First-principles data

With r²SCAN, we obtain for monoclinic La2AlRhO6 (space group P2_1/m) a rigidity modulus of 82 GPa and a Young's modulus of elasticity of 215 GPa. With r²SCAN, we obtain for the (051) surface of Co2FeN3 (space group Imm2) a specific surface energy of 1.48 J m-2. Calculations on rhombohedral LiNdS2 (space group R-3m) with r²SCAN yield a clamped-ion permittivity ε_∞ computed with the r2SCAN functional of 5.60. Calculations on tetragonal K2Au2TiTe4 (space group P4_2/mcm) with r²SCAN+rVV10 yield a crystallographic density D_x of 6.11 g/cc, a ΔE vs. competing phases of 3 meV/atom and an E_coh of 3.47 eV per atom. Calculations on cubic Y6Ni16Si7 (space group Fm-3m) with r²SCAN yield an atomic volume of 13.8 Å3/atom. Calculations on orthorhombic Sr2MnCu2N (space group Cmmm) with r²SCAN yield a bulk modulus B_0 of 56 GPa. With r²SCAN, we obtain for orthorhombic Cu9Al (space group Pbcm) a bulk modulus B_0 of 152 GPa. Calculations on tetragonal Ru3Ge (space group P4/mmm) with r²SCAN yield an atomic volume of 13.6 Å3/atom. With HSEsol, we obtain for monoclinic Li2Pb3Cl8 (space group C2/m) a theoretical E_g (direct) of 4.22 eV, a theoretical band gap with SOC of 3.74 eV, a crystallographic density D_x of 4.19 g/cc and a ΔE vs. competing phases of 59 meV/atom. Calculations on tetragonal Gd2Os (space group I4/mmm) with r²SCAN+rVV10 yield a maximum local moment m_max of 7.11 μB, a magnetization of 0.00 T, a magnitude of the spin polarization at the Fermi level of 0.00 % and an energy gain of the FM state over the most stable alternative spin configuration of -17 meV per magnetic atom. With HSE06, we obtain for trigonal Ba3Nb2VO9 (space group P-3m1) a theoretical band gap of 1.23 eV. With r²SCAN, we obtain for LaGaTeO6 (space group P-31c) a crystallographic density D_x of 5.96 g/cc, a ΔE vs. competing phases of -32 meV/atom and an E_coh of 5.14 eV per atom.